{"compound": "an O vacancy with added Cl near the interface of orthorhombic Hf0.5Zr0.5O2(100) on amorphous Al2O3", "system": "0.0 Å into the amorphous Al2O3 from interface 1", "method": "HISS", "remark": "one site in one model; a metastable level in HSE06; the same calculation in HSE06 missed its lab check", "transition level above valence band of orthorhombic Hf0.5Zr0.5O2 (+1/0) [eV]": 5.85, "transition level above valence band of orthorhombic Hf0.5Zr0.5O2 (0/-1) [eV]": 6.08}
{"compound": "interstitial O near the interface of orthorhombic Hf0.5Zr0.5O2(100) on amorphous SiO2", "system": "3.0 Å into the orthorhombic Hf0.5Zr0.5O2 from interface 2, bonded to 1 Hf + 2 Zr at charge +1, bonded to 1 Hf + 2 Zr at charge -2", "method": "HSE06", "remark": "one site in one model; includes a wider rearrangement of the stack; the defect moves or rebonds away from this site; its depth differs with its charge; this method missed its lab check", "transition level above valence band of orthorhombic Hf0.5Zr0.5O2 (+1/0) [eV]": 1.43, "transition level below conduction band of orthorhombic Hf0.5Zr0.5O2 (+1/0) [eV]": 4.13, "transition level above valence band of amorphous SiO2 (+1/0) [eV]": 1.82, "transition level below conduction band of amorphous SiO2 (+1/0) [eV]": 5.65}